Simulation summary

[PBEsol on HSE06 geometries] GaN, rhodium-for-gallium substitution (RhGa), charge -1, spin 3/2, about C3v symmetry, nucleus: Ga with 4 N at 1.90 to 1.97 Å, 3.19 Å from the atom with the most spin, mean of 3 alike: ⁶⁹Ga quadrupolar coupling constant CQ = -12.5 MHz, Voronoi spin population of the atom = 0.009 electrons
[hybrid DFT (HSE06)] monoclinic Ga2O3, germanium-for-gallium substitution next to a nitrogen-for-oxygen substitution (GeGa–NO), charge +1, spin 1/2, on the Ga site with 4 O at a mean 1.84 Å and the O site with 3 Ga at a mean 1.87 Å, about C1 symmetry, nucleus: Ga with 4 O at 1.83 to 1.86 Å, 3.42 Å from the atom with the most spin (remark: the sign means little, as η is near 1): ⁶⁹Ga quadrupolar coupling constant CQ = -16.4 MHz, EFG asymmetry parameter η = 0.98